DFT results

Q: What does DFT-r2SCAN give for Co2Ni8Zn(1 0 0) surface in C2/m, #12 (18.2 Å thick film)?
A: The workfunction is 4.36 eV.

Q: What does PET-OMat-S (machine-learned potential) give for Sb at the Ta position (site 1 of 3) in Ta2S3 in P6322, #182 (1 out of 24)?
A: The substitutional energy is 3.96 eV.

Task: estimate the DFT-r2SCAN result for As at the Ge position (site 2 of 7) in SnGe6 in Imm2, #44 (1 out of 24).
Answer: substitutional energy 0.58 eV

Task: estimate the DFT-r2SCAN result for a neutral Al vacancy defect (next to 6 Al and 6 Ti) in Ti4WAl2C3 in R3m, #160 (40-atom simulation cell).
Answer: average outward breathing displacement of the defect's nearest neighbours 0.002 angstrom and max. displacement of host atoms 0.034 angstrom

Task: estimate the DFT-HSE06 result for a (10-10) film of Sr2Cu3Al6 (about 13 Å thick (on the ordered crystal's own axes), with Ni for the outermost Cu).
Answer: DOS within ~0.2 eV of E_F 0.342 states/eV per atom

Task: estimate the DFT-r2SCAN result for LaRu2Ge2(1 0 0) surface in I4/mmm, #139 (4.3 Å thick film).
Answer: DOS within ~0.2 eV of E_F 0.981 states/eV per atom

Q: What does PET-OMAD-S (machine-learned potential) give for ZrRh8Sb2 in Immm, #71?
A: The heat of formation is -0.37 eV per atom.

Q: What does DFT (LDA) give for Li2TeF6 in P312, #149?
A: The heat of formation is -2.63 eV per atom.

Task: estimate the DFT-r2SCAN result for Mg4NbRh5 in P4/mmm.
Answer: calculated band gap 0.00 eV

Q: What does PBEsol0 give for In at the Zn position in Zn3Al2Se6 in R3, #146 (8.33% In-doped)?
A: The calculated largest energy gap near the Fermi level is 1.956 eV and the highest spin magnetic moment among all atomic sites is 0.207 μB.

Q: What does DFT (LDA) give for neutral O at an interstitial site in ordered HfSe1.5Te0.5 in C2/m, #12 (pure-element reservoirs, 24-atom supercell) (remark: doubtful: it includes the strain energy of another functional's geometry)?
A: The E_form is -2.49 eV.

Q: What does PBEsol+SOC give for Cu substituting for Zn (next to 1 S and 3 Se) in MgZnSSe in Cm (1 in 8) (remark: doubtful: the moment doesn't fit the electron count, so bands are partly filled on this k-mesh)?
A: The total magnetization of the cell is 0.709 μB, the highest spin magnetic moment among all atomic sites is 0.223 μB and the highest atom-resolved orbital moment m_L in absolute value is 0.006 μB.

Q: What does vdW-DF-cx give for PtNi3Si4(0 1 0) surface in P21/m, #11 (8.5 Å thick film) (remark: doubtful: it includes the strain energy of another functional's geometry)?
A: The surface energy σ is 2.17 J/m2.

Q: What does SevenNet-l3i5 (machine-learned potential) give for Ti at the Nb position in Nb2MoNi in P4/mmm, #123 (1 out of 16) (remark: doubtful: the result may have an error that comes from the set-up or the analysis)?
A: The substitutional energy is -0.59 eV.

Task: estimate the DFT-PBEsol result for the (11-20) surface of NiAgCu3 in R3m (3.9 Å film).
Answer: workfunction 4.49 eV

Q: What does r²SCAN+SOC give for ZrTaC2(1 0 0) surface in P4/nmm, #129 (9.6 Å thick film) (remark: doubtful: it includes the strain energy of another functional's geometry)?
A: The surface energy σ is 3.32 J/m2.